InGa2B2As5 (space group R3m) (at 3 GPa) was studied in r2SCAN, where its lowest zone-center optical phonon frequency (negative if imaginary) equals 35.35 cm-1. In<sub>4</sub>GaP<sub>4</sub>Sb (space group #44) was studied in r2SCAN, where its lowest zone-center optical phonon frequency (negative if imaginary) equals 37.97 cm-1. Within PBEsol, LaCu2BiO2S2 (space group P4mm) is found to have a lowest zone-center optical phonon frequency (negative if imaginary) of 56.55 cm-1. Within SG4, TaRuCo (space group #194) (6 GPa) is found to have a lowest zone-center optical phonon frequency (negative if imaginary) of 91.89 cm-1.